Calculations on a neutral La vacancy (VLa) in cubic La2CrGa6 (Fm-3m) (36-atom supercell) with r2SCAN (remark: not the ground state) yield a density of states within about 0.4 eV of the Fermi energy of 0.446 states/eV per atom and a spin polarization near EF of 7.93 %.
Calculations on orthorhombic MnBiS2Cl (010) (Pnma) (film thickness 5.7 Å) with LDA (remark: not the ground state; doubtful: it includes the strain energy of another functional's geometry) yield a γ_surf of 0.81 J/m².